According to RPBE//rev-vdW-DF2, the reaction Al(Me-amd)(C2H5)* → Al(C2H5)* + Me-amd* on Al-terminated RuAl(100) (Me-amd: N,N'-dimethylacetamidinate) has a barrier height from the adsorbed reactant to the transition state of 0.46 eV.

At the scalar-relativistic CCSD(T) level, a pair of neutral Cu and Cd atoms in vacuum (b = 0 trajectory on the lowest electronic state found, as a function of relative translational energy) (remark: not checked against measurements) shows a turning-point distance for a collision energy of 1 eV of 1.997 Å, a turning-point distance for a collision energy of 3 eV of 1.835 Å, a turning-point distance for a collision energy of 10 eV of 1.602 Å, a turning-point distance for a collision energy of 30 eV of 1.366 Å, a turning-point distance for a collision energy of 100 eV of 1.101 Å and a turning-point distance for a collision energy of 300 eV of 0.854 Å.

According to HSE06 ΔSCF on r2SCAN geometries, a metal with a share of the trapped electrons at an O vacancy holding one H (charge -1; with two electrons trapped on metals) in non-crystalline In–Ga–Zn oxide with [In]:[Ga]:[Zn] = 4:2:3 (remark: not checked against measurements; a learned potential made the glass; most sites may ionize in a larger cell; some sites include a lasting rearrangement of the glass; most sites are probably less stable than at charge +1) has an In 3d ΔBE spread (1σ over the 18 selected sites that are In) of 0.32 eV.

According to LAK on r2SCAN geometries, In2O3 (Ia-3) with Lu on 6.25% of the In sites (1.9×10²¹ cm⁻³) (periodic array of neutral dopants, site beside 6 O, at the undoped r2SCAN lattice, site symmetry 2, no spin-orbit coupling) (remark: not checked against measurements; another form is close in energy, and other methods may prefer it) has a host-band free-carrier density normalised to the dopant density of 0.00.

According to transition-state theory on rev-vdW-DF2//r2SCAN+rVV10, tricarbonyl(2,3-dimethylbutadiene)ruthenium adsorbed on a full inhibitor layer of trimethoxy(propyl)silane (bound by Si(nPr)(OMe)3 → SiC6H15O3* + ½ H2; 1.9 per nm²) on clean (0001) surface of ruthenium (1.57 nm² supercell, gas pressure 10 Pa) (remark: not checked against measurements; with estimated vibrations) has a log10(equilibrium coverage) of the molecularly adsorbed species at 250 °C, as a fraction of sites and with reactions neglected of -11.4.

According to CCSD(T)//ωB97X-D3(BJ), the CrO<sub>2</sub>Br⁺ + Br + 2e⁻ channel in electron ionization of gaseous CrO<sub>2</sub>Br<sub>2</sub> (remark: not checked against measurements; some of this molecule's thresholds have a large triples correction; a ground state's spin is unsure) has a thermochemical threshold E<sub>th</sub>(0 K) of 12.73 eV.

At the scalar-relativistic MP2 level, an isolated pair of neutral Sn and Lu atoms (lowest electronic state found, relative to the separate atoms) (remark: not checked against measurements) shows an interaction energy at a separation of 1.8 Å of 9.053 eV, an interaction energy at a separation of 2 Å of 3.215 eV, an interaction energy at a separation of 2.2 Å of 0.484 eV, an interaction energy at a separation of 2.4 Å of -1.055 eV and an interaction energy at a separation of 2.6 Å of -1.960 eV.

According to DFT-r2SCAN, an unsupported 1.78-nm-thick nanosheet with (101) faces, made of molybdenum disilicide in I4/mmm, no. 139 (18 atomic planes, both surfaces ending in Si 0.99 Å above the adjacent Mo plane as cut) (remark: not checked against measurements) has a formation energy per atom relative to the parent bulk crystal at 0 K of 0.219 eV per atom and an excess energy per unit nominal surface area at 0 K of 2.33 J m⁻².

According to r2SCAN with semicore states, an In atom (bonded to 6 O at 2.08 to 2.39 Å) in amorphous InGaZnO4 of low density (4.75 g/cm³) (defect-free, quenched sample 2) (remark: such values missed their lab check, which had only other elements; a learned potential made the glass; the sign means little, as η is near 1) has a C_Q (e²qQ/h) of ¹¹⁵In of 314 MHz.

At the ωB97M-V/C-PCM//B3LYP-D4 level, the aqueous-phase reaction in which peroxyacetic acid oxidizes the Ge-Ge bond of the germanium model cluster GeH<sub>2</sub>F-GeH<sub>3</sub> (stepwise oxidative pathway, 1 M etchant, 3 added explicit waters) (remark: this method missed its lab check; probably too high, as this functional overestimates saddles with a long O-O bond) shows a ΔG‡ of TS2 measured from the separated reactants at 25 °C (Ge–O formation with Ge–Ge and O–O scission and 2 H transfers) of 133.7 kJ/mol.

At the r2SCAN+rVV10 level, orthorhombic antipolar ZrO<sub>2</sub> (space group No. 61, Pbca) containing gallium on 6.25% and tantalum on 6.25% of its cation sites (stress-free, Zr<sub>28</sub>Ga<sub>2</sub>Ta<sub>2</sub>O<sub>64</sub> SQS supercell, one configuration) (remark: not checked against measurements) shows a relative energy (polar Pca2_1 phase = 0) of 3.2 meV per formula unit.

At the optB88-vdW//r2SCAN+rVV10 level, trimethylaluminium adsorbed on a full inhibitor layer of aniline (bound by aniline → C6H6N* + ½ H2; 2.0 per nm²), less one molecule per cell, on clean (110) surface of tungsten (1.48 nm² of surface per supercell) (remark: not checked against measurements) shows a molecular adsorption energy (negative if bound) of -1.84 eV.